Calculated properties

Ba2Pd3Ga in Pmm2, on the lattice of Ba2Au3Ga
functional: DFT-r2SCAN
lowest optical phonon at the zone centre (negative if imaginary): 43.81 cm⁻¹

NaAuCdSiS2Se2 in P1, on the lattice of NaAgCdSiS2Se2
functional: DFT-r2SCAN
lowest optical phonon at the zone centre (negative if imaginary): 41.87 cm⁻¹
mean electronic relative permittivity: 5.748
long-wavelength refractive index (mean over directions): 2.398

GaAlS2Se in Cm
functional: r²SCAN+D3(BJ)-ATM
remark: doubtful
mean electron effective mass: 0.27 m_e

MoPt2 in Immm
functional: PET-OMat-S (machine-learned potential)
lowest optical phonon at the zone centre (negative if imaginary): 99.72 cm⁻¹

CaLa2Zn in P4/mmm
functional: DFT-r2SCAN
volume: 34 Å³/atom

SrRu2GeAs in I4mm
functional: DFT-HSE06
elastic constant C33: 107.4 GPa
elastic constant C44: 59.12 GPa
Poisson's ratio (Hill average): 0.200
longitudinal speed of sound in a polycrystal: 4.861 km/s
transverse speed of sound in a polycrystal: 2.977 km/s
elastic Debye temperature: 366.9 K

TaNi2As2 in P-3m1
functional: vdW-DF-cx
density of states within about 0.2 eV of the Fermi level: 0.455 states/eV per atom

FeS in P4/nmm, +2% uniaxial strain along [100]
functional: HISS
density of states within about 0.2 eV of the Fermi level: 0.286 states/eV per atom
mean Fermi velocity: 4.894 10⁵ m/s

TiMoCN in R-3m
functional: DFT-PBEsol
lowest optical phonon at the zone centre (negative if imaginary): 72.92 cm⁻¹

SrCaSn3O8 in Cm
functional: MACE-MPA-0 (machine-learned potential)
shear modulus (Hill average): 43.12 GPa
Young's modulus (Hill average): 113.4 GPa
highest zone-centre vibration of the computed cell: 577.5 cm⁻¹
energy of mixing from Ca2Sn3O8 and Sr2Sn3O8 in the C2/m structure: 4.167 meV/atom
Poisson's ratio (Hill average): 0.315
longitudinal speed of sound in a polycrystal: 5.522 km/s

BaSrIn4S4Se4 in C222, at 4 GPa
functional: PET-OMAD-S (machine-learned potential)
remark: without LO-TO splitting
highest zone-center phonon frequency: 357 cm-1

Al4NAs2P in P3m1
functional: HISS
theoretical smallest direct gap: 0.964 eV
hole mass (harmonic mean over directions): 0.358 m_e

Na2LiSb in P6_3/mmc
functional: vdW-DF-cx
volume: 26 Å³/atom

Al5AsSb4 in R3m
functional: DFT-r2SCAN
volume: 28 Å³/atom

MoCuAl2 in P4/mmm
functional: DFT-PBEsol
volume: 14 Å³/atom

Ga6ScAlO12 in R-3
functional: DFT (LDA)
remark: doubtful: it includes the strain energy of another functional's geometry
energy of mixing from Ga3ScO6 and Ga3AlO6 in the R-3 structure: -6.817 meV/atom

GeSi6C in R3m, +1.6% uniaxial strain along [1-100]
functional: PET-OMat-S (machine-learned potential)
volume: 19 Å³/atom

PbSn in R-3m, -3% uniaxial strain along [1-100]
functional: r²SCAN+SOC
density of states within about 0.2 eV of the Fermi level: 0.141 states/eV per atom

AgPbSeI in R3m, on the lattice of NaPbSeI
functional: rMS-RPBEl
theoretical band gap: 1.6 eV

FrAg4Br5 in Immm
functional: mBEEF
volume: 33 Å³/atom

V2Au in C2/m, -2.4% uniaxial strain along [001]
functional: DFT-r2SCAN
volume: 15 Å³/atom

TaVCr4Ga2 in I4/mmm
functional: DFT-r2SCAN
remark: doubtful
formation energy: 0.0 eV/atom

Ta3Mo2Rh in P4/mmm
functional: DFT-r2SCAN
resistivity times mean free path, ρλ (along c): 19.34 10⁻¹⁶ Ω m²

HfMoB4 in P6/mmm
functional: PET-OMAD-S (machine-learned potential)
shear modulus (Hill average): 185.3 GPa
Young's modulus (Hill average): 448.6 GPa
elastic constant C11: 538.9 GPa
elastic constant C12: 88.56 GPa
elastic constant C13: 184.4 GPa
elastic constant C33: 348.1 GPa

Cu2CdSnSTe3 in Cm, at 0.5 GPa
functional: DFT-r2SCAN
lattice constant a: 8.566 Å
lattice constant b: 8.589 Å
lattice constant c: 7.318 Å
density: 5.834 g/cm³
mean distance to the nearest neighbour: 2.463 Å
shortest distance from Cu to its first shell of neighbours: 2.282 Å

Ni3Ga in Pm-3m
functional: PBEsol+DMFT
largest lasting moment of a d shell in the paramagnet: 0.167 μB
largest instantaneous moment of a d shell: 1.012 μB
mass enhancement of the quasiparticles: 1.737

Ta2AuZn in Cmm2
functional: rSCAN
volume: 17 Å³/atom

HgZn2SSe2 in P3m1
functional: Stillinger-Weber (force field)
volume: 23 Å³/atom

TiMoSe4 in P-6m2
functional: DFT (LDA)
density of states within about 0.2 eV of the Fermi level: 0.279 states/eV per atom

NaIrS2 in P-3m1
functional: DFT-PBEsol
remark: doubtful
mean electronic relative permittivity: 10.03
long-wavelength refractive index (mean over directions): 3.167

HfRuCoGa in F-43m
functional: mBEEF
formation energy: -0.7 eV/atom

Be4Se3O in P-43m
functional: DFT (LDA)
theoretical smallest direct gap: 1.584 eV